Computed values

compound, functional, remark, binding energy of the free neutral atom to the sheet (positive if bound) [eV]
Na adatom on freestanding monolayer 1T-SnS2, rev-vdW-DF2, depends on the cell's size; not checked against measurements, 2.48
sulfur adatom defect on an unsupported 2H-WS2 monolayer with 2% in-plane biaxial tensile strain, r²SCAN+rVV10, not checked against measurements, 1.89
Mg adatom on a freestanding 2H-WSe2 monolayer, r²SCAN+rVV10, not checked against measurements, 0.27
Au-adatom defect on free-standing monolayer SnSe in the puckered phase, rev-vdW-DF2, not checked against measurements, 1.67
H adatom on free-standing penta-PdSe2 monolayer, r²SCAN+rVV10, not checked against measurements, 1.35
O adatom on freestanding monolayer 1T-PtSe2, rev-vdW-DF2, not checked against measurements, 3.75
Au adatom on freestanding monolayer 1T-HfS2, r²SCAN+rVV10, depends on the cell's size; not checked against measurements, 1.34
interstitial N inside the layer in free-standing monolayer ZrNCl (β), HSE06 hybrid DFT, not checked against measurements, 1.08
Co atom at an interstitial site inside a suspended 2H-MoSe2 monolayer, r²SCAN+rVV10, the same atoms are lower as another defect; not checked against measurements, 1.73
Co adatom on a freestanding 2H-MoTe2 monolayer, r²SCAN+rVV10, the same atoms are lower as another defect; not checked against measurements, 2.03
an adatom of Ru on free-standing monolayer 2H-MoS2, HSE06 hybrid DFT, not checked against measurements, 1.93
Cl adatom on free-standing penta-PdS2 monolayer, HSE06 hybrid DFT, not checked against measurements, 0.94
Cl adatom on free-standing monolayer InSe, r²SCAN+rVV10, not checked against measurements, 1.41
an adatom of Ni on free-standing monolayer 1T-SnSe2, HSE06 hybrid DFT, not checked against measurements, 3.30
Au-adatom defect on free-standing monolayer GeS in the puckered phase, r²SCAN+rVV10, not checked against measurements, 1.94
an adatom of Al on free-standing monolayer 1T-ZrSe2, rev-vdW-DF2, depends on the cell's size; not checked against measurements, 2.73